DFT results

[RPBE on rescaled rev-vdW-DF2 geometries] Ni in place of one N atom 4.8 Å below the N-terminated ε-TaN(10-11) surface (remark: the same calculation in rev-vdW-DF2 missed its lab check on pure metals): substitution energy (Ni taken from ferromagnetic solid Ni, N returned to gaseous NH3 minus 3/2 H2) = 4.93 eV
[RPBE on rescaled rev-vdW-DF2 geometries] Ga in place of one Si atom 5.1 Å below the Si/Ti-terminated Ti5Si3(0001) surface (remark: the same calculation in rev-vdW-DF2 missed its lab check on pure metals): substitution energy of Ga for Si (Ga referenced to gas-phase GaH₃ minus 3/2 H₂, Si to solid Si) = -0.28 eV
[BEEF-vdW on rescaled rev-vdW-DF2 geometries] Ir substituting for one Ta atom at a depth of 4.0 Å in Al-terminated Al₃Ta(110) (remark: the same calculation in rev-vdW-DF2 missed its lab check on pure metals): E_sub (Ir replacing Ta, solid Ir and Ta as references) = -0.15 eV
[RPBE on rescaled rev-vdW-DF2 geometries] Co/Si-terminated CoSi₂(110) with one Co atom 3.8 Å below the surface replaced by Mo (remark: the same calculation in rev-vdW-DF2 missed its lab check on pure metals; metastable, as the impurity lies lower away from the site): substitution energy of Mo for Co relative to solid Mo and ferromagnetic bulk Co = 2.00 eV